DFT results

Crystal & System & Method & Remark & Segregation energy from a substitutional site in bulk RuAl (negative if bound) [eV] \\
\hline
Si substituting for Ru at the Σ5 (310)[001] symmetric tilt grain boundary in RuAl with the CsCl structure & substituting for Ru 0.6 Å from the boundary plane, one solute atom per 0.84 nm² & r²SCAN & not checked against measurements & 0.08 \\